r2SCAN+rVV10 gives amorphous Si48B29H23 at 2.258 g/cm³ (remark: a learned potential made the glass; this method failed its lab check; its conductivities tend to be low) a vibrational thermal conductivity at 600 K in the Allen–Feldman model of 0.661 W/m-K.

r2SCAN+rVV10 gives amorphous Al77Ti14Hf9 oxide (remark: a learned potential made the glass; this method failed its lab check; its conductivities tend to be low) a vibrational thermal conductivity at 100 K in the Allen–Feldman model of 0.484 W/m-K, a vibrational thermal conductivity at 150 K in the Allen–Feldman model of 0.774 W/m-K, a vibrational thermal conductivity at 200 K in the Allen–Feldman model of 1.00 W/m-K, a vibrational thermal conductivity at 250 K in the Allen–Feldman model of 1.17 W/m-K, a vibrational thermal conductivity at 400 K in the Allen–Feldman model of 1.46 W/m-K and a vibrational thermal conductivity at 500 K in the Allen–Feldman model of 1.56 W/m-K.